DFT results

## Ru(0001) (clean surface), reaction Ta(NMe2)5 → C10H29N5Ta* + H* (by C-H scission; Ta(NMe2)5 = pentakis(dimethylamido)tantalum) at a full inhibitor layer of acetic acid (bound by AcOH → C2H3O2* + ½ H2; 7.6 per nm²), 1.57 nm² cell, gas at 10 Pa
transition-state theory on r2SCAN+rVV10 results
remark: not checked against measurements; from a constrained structure, not a true saddle; the final products' energy is unknown; the inhibitors move aside, over an unknown barrier; with estimated vibrations
log10 of the net rate per site in s⁻¹, ignoring competing reactions (150 °C): -53.4
log10 of the net rate per site in s⁻¹, ignoring competing reactions (250 °C): -44.4
log10 of the net rate per site in s⁻¹, ignoring competing reactions (350 °C): -38.3

## non-crystalline Si3N4 with 4.3 surface NH2 and 4.3 surface NH per square nanometer, reaction N-H* + HfCp2Cl2 → N-Hf(C5H5)2Cl* + HCl (HfCp2Cl2 = dichlorobis(cyclopentadienyl)hafnium) at a full inhibitor layer of acetic acid (bound by AcOH + NH2* → C2H3O2* + NH3; 4.3 per nm²), less one molecule per cell,, 1.16 nm² cell, gas at 10 Pa
transition-state theory on HSE06-D3(BJ)//r2SCAN+rVV10 results
remark: not checked against measurements; a spectator ligand has slipped on or left its metal; its edge-sharing tetrahedra may be unusually reactive; one patch of a glass that a learned potential made; the slab has a lower form; with estimated vibrations
log10 of the net rate per site in s⁻¹, ignoring competing reactions (150 °C): -27.0
log10 of the net rate per site in s⁻¹, ignoring competing reactions (250 °C): -22.3
log10 of the net rate per site in s⁻¹, ignoring competing reactions (350 °C): -19.1

## amorphous HfO2 with 6.7 OH per 100 Å² of surface, reaction O-H* + HfCl4 → O-HfCl3* + HCl at a full inhibitor layer of 3-hexyne (bound by hexyne + H* → C6H11*; 2.5 per nm²), less one molecule per cell,, 1.19 nm² cell, gas at 10 Pa
transition-state theory on optB88-vdW//r2SCAN+rVV10 results
remark: not checked against measurements; one patch of a glass that a learned potential made; with estimated vibrations
log10 of the net rate per site in s⁻¹, ignoring competing reactions (150 °C): 4.2
log10 of the net rate per site in s⁻¹, ignoring competing reactions (250 °C): 4.1
log10 of the net rate per site in s⁻¹, ignoring competing reactions (350 °C): 4.1

## amorphous SiO2 with 4.1 OH per 100 Å² of surface, reaction OH* + PhSH → SPh* + H2O (PhSH = benzenethiol), 1.45 nm² cell, gas at 10 Pa
transition-state theory on optB88-vdW//r2SCAN+rVV10 results
remark: r2SCAN+rVV10 missed its lab check on sticking probabilities; one patch of a glass that a learned potential made; the slab has a lower form
log10 of the net rate per site in s⁻¹, ignoring competing reactions (150 °C): -12.2
log10 of the net rate per site in s⁻¹, ignoring competing reactions (250 °C): -10.2
log10 of the net rate per site in s⁻¹, ignoring competing reactions (350 °C): -8.9
log10 of the net rate per site in s⁻¹, ignoring competing reactions (450 °C): -8.0